Computed values

With DFT-r2SCAN, we obtain for InAl2GaO6 [R3] an elastic constant C44 of 103.7 GPa, a highest zone-centre vibration of the computed cell of 713.3 cm⁻¹, an energy of mixing from InAl3O6 and InGa3O6 in the R3 structure of -0.408 meV/atom, a Poisson's ratio (Hill average) of 0.274, a longitudinal speed of sound in a polycrystal of 8.050 km/s and a transverse speed of sound in a polycrystal of 4.492 km/s.

Calculations on ordered Zn0.5Hg0.5S0.5Te0.125Se0.375 [P3m1] with MACE-MPA-0 (machine-learned potential) yield an elastic constant C44 of 14.81 GPa, a highest zone-centre vibration of the computed cell of 266.7 cm⁻¹ and an energy of mixing from ZnHgSSe and ZnHgSTe in the P3m1 structure of 3.365 meV/atom.